Calculated properties

## gas-phase reaction Pb(OtBu)4 → Pb(OH)(OtBu)3 + Me2C=CH2
ωB97M-V results
imaginary frequency of the transition state (absolute value): 1561 cm^-1
C···H separation in the TS structure for the bond undergoing scission: 1.295 Å
O···C separation in the TS structure for the bond undergoing scission: 2.118 Å
R_TS(O-H) for bond formation: 1.341 Å

## the gas-phase reaction GeH3(vinyl) → GeH2 + C2H4
PBE0-D3(BJ) results
imaginary frequency of the transition state (absolute value): 1108 cm^-1
Ge···H separation in the TS structure for the bond undergoing scission: 1.577 Å
Ge···C separation in the TS structure for the bond undergoing scission: 2.158 Å
R_TS(C-H) for bond formation: 1.488 Å